Computed values

Within r2SCAN on HSE06 geometries, B on C's site in 4H-SiC (space group P63mc) (4H polytype, charge +1, spin 1, on the quasi-cubic site of C, about Cs symmetry, nucleus: Si with 3 C at 1.88 to 1.89 Å and 1 B at 1.93 Å, 1.93 Å from the atom with the most spin) (remark: the ground state is unsure; the isotropic part lacks core polarization) is found to have an isotropic HFCC of ²⁹Si of 17.7 MHz and a silicon-29 dipolar hyperfine coupling constant (A∥ − A_iso)/2 of 0.51 MHz. Within PBEsol on HSE06 geometries, a Nb interstitial in elemental silicon-I (charge 0, spin 1/2, about C3v symmetry, nucleus: Si with 4 Si at 2.33 to 2.35 Å, 4.53 Å from the atom with the most spin, mean of 3 alike) (remark: sensitive to the k-mesh; the isotropic part lacks core polarization) is found to have an isotropic HFCC of ²⁹Si of -15.4 MHz and a silicon-29 dipolar hyperfine coupling constant (A∥ − A_iso)/2 of -0.38 MHz.